With rev-vdW-DF2, we obtain for the elementary step CHCHCCH* + * → C₂H₂* + CHC* on Ir(100) a C···C distance in the TS, breaking bond of 1.99 Å, a transition-state imaginary-mode wavenumber with immobile slab atoms, sign dropped of 527 1/cm, a q_ads(TS), net Bader charge of -0.66 e and a ΔZPE‡ (forward) of -0.08 eV.

With rev-vdW-DF2, we obtain for the elementary step CCCHCHCO* + * → CHCHCC* + CO* on Rh(100) a C···C distance in the TS, breaking bond of 1.75 Å, a transition-state imaginary-mode wavenumber with immobile slab atoms, sign dropped of 367 1/cm, a q_ads(TS), net Bader charge of -0.72 e and a ΔZPE‡ (forward) of -0.05 eV.

Calculations on the CHCHCCCH* fragmentation step giving C₂H₂* + CHCC* on a CoSi₂(110) slab with an Co/Si mixed termination with rev-vdW-DF2 yield a C···C distance in the TS, breaking bond of 2.20 Å, a transition-state imaginary-mode wavenumber with immobile slab atoms, sign dropped of 68 1/cm, a q_ads(TS), net Bader charge of -3.08 e and a ΔZPE‡ (forward) of -0.09 eV.

With rev-vdW-DF2, we obtain for the reaction C2H6* → 2 CH3* on Al/Cu-terminated θ-CuAl2(101) a C···C distance in the TS, breaking bond of 2.41 Å, a transition-state imaginary-mode wavenumber with immobile slab atoms, sign dropped of 539 1/cm, a q_ads(TS), net Bader charge of -0.41 e and a ΔZPE‡ (forward) of -0.17 eV.